Computed values

According to r2SCAN+rVV10, the reaction Cl* + H* → HCl(g) (recombinative desorption) at neighbouring atoms of two dimers in one row (Si-Cl and Si-H) on H-terminated Si(001)-(2×1) apart from the reaction site, with one subsurface C atom directly below the reaction site (2.36 nm² cell) (remark: the saddle may be that of another motion) has a d(Cl–H) at the TS (bond formed) of 1.36 Å, a d(Si–H) at the TS (bond cleaved) of 2.21 Å, a d(Si–Cl) at the TS (bond cleaved) of 3.75 Å and a lower bound on the TS imaginary frequency of 18 cm-1.

According to r2SCAN+rVV10, the reaction Cl* + H* → HCl(g) (recombinative desorption) at neighbouring atoms of two dimers in one row (Ge-Cl and Ge-H) on otherwise H-covered Si(001)-2×1, with its top three layers of Ge (2.36 nm² cell) (remark: the saddle may be that of another motion) has a d(Cl–H) at the TS (bond formed) of 1.32 Å, a d(Ge–H) at the TS (bond cleaved) of 2.34 Å, a d(Ge–Cl) at the TS (bond cleaved) of 3.91 Å and a lower bound on the TS imaginary frequency of 141 cm-1.